ωB97M-V/SMD//B3LYP-D4 with no outer waters gives aqueous [IrCl6]²⁻ (octahedral, doublet) a minimum Ir–Cl Wiberg bond order of 0.53 and a greatest Wiberg index W(Ir–Cl) of 0.54.